Calculated properties

| compound | space group | case | method | remark | initial-state chemical shift of the Si 2p binding energy with respect to the defect-free host, averaged over 3 atoms located 4.6 Å from the center of the defect [eV] |
|---|---|---|---|---|---|
| diamond cubic silicon | Fd$\bar{3}$m | Si–In complex (Si$_\text{i}$–In$_\text{Si}$), q = +1 | DFT-r2SCAN | such values missed their lab check; one k-point can split like atoms by about 0.3 eV; the frozen core may make Si's shifts 10 to 20% too large | 0.27 |